Simulation summary

- short-circuited capacitor of tetragonal P4mm PbTiO3(001) with O-terminated IrO2(110) electrodes, 11 cation planes thick, ending in TiO2, rutile IrO2 strained to fit the film, abrupt single-domain model: r²SCAN+rVV10 (remark: not checked against measurements) second in-plane principal strain ε_2 of the electrode lattice-matched to the film (tension positive) -3.5 %, electrode ε_1 (higher principal value, matched to film, tensile +) -3.5 %
- V(111)/wz-AlN(0001)/V(111) heterostructure under short-circuit conditions, 8 cation layers thick, bcc V strained to match the film, abrupt interfaces, single domain: r²SCAN+rVV10 (remark: not checked against measurements) second in-plane principal strain ε_2 of the electrode lattice-matched to the film (tension positive) -2.6 %, electrode ε_1 (higher principal value, matched to film, tensile +) -2.6 %